DFT-LDA run on 8-formula-unit perovskite BaTiO3 supercell with 2 K for Ba and 2 Ta for Ti, one quasi-random cell, stress-free (remark: not checked against measurements) finished: formation energy relative to 0.75 perovskite BaTiO3 + 0.25 perovskite KTaO3 = 49.9 meV per formula unit